Simulation summary

(100)-oriented Si0.5Ge0.5 (2×1 surface reconstruction, termination of 1 H/dimer atom), recoil ejection of GeH from the surface, Ge at z_top − 1.45 Å (z_top = highest atom), GeH kicked as one unit along the outward normal, bonded to the surface via 2 Ge-Ge and 1 Ge-Si, A = 1.22 nm², T = 0 K by r2SCAN molecular dynamics (remark: not checked against measurements) -> outward kinetic energy left to the GeH once it has escaped (estimated after a recoil of 8.735 eV) 0.20 eV
Si-N bond breaking in silicon nitride (modeled by the cluster Si(NH2)3-NH2) by an aqueous etchant of HF plus H3PO4, 3 extra explicit H2O, [preassociated etchant] = 1 M, associative mechanism by ωB97M-V/C-PCM//B3LYP-D4 (remark: this method missed its lab check; the change with temperature is unreliable; another of the molecules may react from a side branch more easily; ωB97M-V's Si-N barriers are far below those from measured etch rates) -> log10 of the Eyring rate per bond in s⁻¹ (80 °C, 1 mol/L of preassociated etchant) 6.7, log10 of the Eyring rate per bond in s⁻¹ (160 °C, 1 mol/L of preassociated etchant) 7.9